DFT results

Calculations on MgNi2Pd2Ag4 [Immm] with EAM (force field) yield a compression modulus of 113 GPa. With rMS-RPBEl, we obtain for a neutral Ge vacancy in Nb2BGe [P6_3/mmc] (32-atom cell, from the pure elements) (remark: doubtful: it includes the strain energy of another functional's geometry) a defect formation enthalpy ΔHf of 2.73 eV. With r2SCAN+SOC, we obtain for a Hf-on-Nb substitution (4-fold site) in Nb5Si3 [Fmmm] (1 in 20) a ΔE_sub of -0.06 eV. With r2SCAN, we obtain for a film with its surfaces parallel to the (0001) planes of Rh (about 13 Å thick, with Ru for the outermost Rh) an average DOS within approximately ±0.2 eV of the Fermi level of 1.349 states/eV per atom. With PBEsol, we obtain for a (001)-oriented surface of Tl2HgSiTe4 [I-42m] (17.5 Å film) a surface energy of 0.54 J/m². With vdW-DF, we obtain for a (100)-oriented surface of LuCuAs2 [P4/nmm] (5.7 Å film) (remark: doubtful: it includes the strain energy of another functional's geometry) a surface energy of 1.14 J/m². Calculations on a (110)-oriented surface of Ca2YZn3 [P4/mmm] (7.6 Å film) with PBEsol (remark: doubtful) yield an average DOS within approximately ±0.2 eV of the Fermi level of 1.013 states/eV per atom. Calculations on a film with its surfaces parallel to the (100) planes of YMnSiN (about 7 Å thick (on the ordered crystal's own axes), with Fe for the outermost Mn) with HISS yield a net magnetization of 0.53 Bohr magnetons per atom. Calculations on InFe3Ir4O14 [R-3m] with PET-OMat-S (machine-learned potential) (remark: not the ground state) yield a G_Hill of 81.18 GPa, a Young's modulus (Voigt–Reuss–Hill average) of 168.3 GPa, a maximum zone-centre phonon frequency ω_max of the modelled cell of 743.7 cm-1, a Voigt-Reuss-Hill Poisson ratio ν_VRH of 0.036, a longitudinal acoustic velocity (polycrystalline average) of 4.401 km s⁻¹ and a shear sound speed (polycrystalline) of 3.053 km s⁻¹. Calculations on Ru2Co3Ni5Ag6 [P1] with r2SCAN (remark: doubtful) yield an E_f of 0.32 eV per atom. With r2SCAN+rVV10, we obtain for a Sb-on-Te substitution (9-fold site) in WSnS2Te2 [Cm] (1 in 12) (remark: doubtful) a ΔE_sub of 0.28 eV. With HSE06, we obtain for a (110)-oriented surface of Co3Pt5 [P4/mmm] (5.7 Å film) (remark: doubtful: the cells may be in different spin or electronic states, so their differences needn't come from the stated change) an average DOS within approximately ±0.2 eV of the Fermi level of 0.381 states/eV per atom, a spin polarization near the Fermi level of -17.83 % and a maximum site-projected spin moment of 2.559 μ_B. Calculations on the (100) surface of HfNi2Cu [I4/mmm] (5.6 Å film) with PBEsol yield a calculated bandgap energy of 0.00 eV. With r2SCAN, we obtain for inverse Heusler Fe2CoGe an average DOS within approximately ±0.2 eV of the Fermi level of 0.662 states/eV per atom, a Fermi velocity averaged over the Fermi surface of 3.664 10⁵ m/s, a spin polarization near the Fermi level of -38.43 % and a maximum site-projected spin moment of 2.851 μ_B. With r2SCAN+rVV10, we obtain for a neutral Ti-on-Rh antisite defect (site 1 of 2) in Ti2FeRh2CuAl2 [P-4m2] (32-atom cell) an average DOS within approximately ±0.4 eV of the Fermi level of 0.434 states/eV per atom, a spin polarization near the Fermi level of -11.64 %, a M_tot per cell of 3.166 μ_B and a maximum site-projected spin moment of 1.345 μ_B. With r2SCAN, we obtain for a Ga-on-Au substitution (4-fold site) in Ba2PdAu3Zn4 [P-4m2] (1 in 12) a ΔE_sub of 0.58 eV. With r2SCAN+D3(BJ), we obtain for TaCr2S6 [P-31m] a volume of 18.6 Å^3/atom. Calculations on a free-standing 2D crystal of W2Mo3S9Se with HISS (remark: doubtful) yield a valence band maximum below the vacuum level of 6.27 eV. Calculations on a Si-on-Ga substitution (site 3 of 3) in ordered Ga0.875Al0.125As [R3] (1 in 14) with AM05 (remark: doubtful) yield a M_tot per cell of 0.482 μ_B and a maximum site-projected spin moment of 0.032 μ_B. Calculations on In substituting for Co in C15 TiCo2 [Fd-3m] (1 in 16) with PBEsol yield an average DOS within approximately ±0.4 eV of the Fermi level of 1.407 states/eV per atom, a spin polarization near the Fermi level of -3.35 %, a M_tot per cell of 1.246 μ_B and a maximum site-projected spin moment of 0.144 μ_B. Calculations on HfSe [I4_1md] with SCAN+rVV10 (remark: doubtful: the k-points may have missed a band edge, or a crossing of bands) yield a calculated HOMO-LUMO gap of 0.070 eV. Calculations on Ba2AgCu [R3m] with r2SCAN+SOC yield an average DOS within approximately ±0.4 eV of the Fermi level of 0.748 states/eV per atom. Calculations on Sr substituting for K (next to 3 Bi and 6 K) in RbK2Bi [P-6m2] (1 in 12) with MS1 (remark: doubtful: the moment doesn't fit the electron count, so bands are partly filled on this k-mesh) yield a M_tot per cell of 0.750 μ_B and a maximum site-projected spin moment of 0.047 μ_B. With r2SCAN, we obtain for a (11-20)-oriented surface of La2RhAs2 [P6_3/mmc] (4.2 Å film) a surface energy of 1.03 J/m².